Computed values

| crystal | symmetry | method | result |
|---|---|---|---|
| HfTa<sub>2</sub>B<sub>4</sub> | Immm | DFT-r2SCAN | interband ε<sub>2</sub> at 0.5 eV 51; interband ε<sub>2</sub> at 0.75 eV 39; interband ε<sub>2</sub> at 1 eV 37; interband ε<sub>2</sub> at 1.25 eV 35; interband ε<sub>2</sub> at 1.5 eV 26; interband ε<sub>2</sub> at 2 eV 21 |
| BiScUO<sub>6</sub> | P-31c | DFT-r2SCAN | m* of holes parallel to the (001) plane 2.5 m_e; effective hole mass along the crystallographic c axis 0.64 m_e |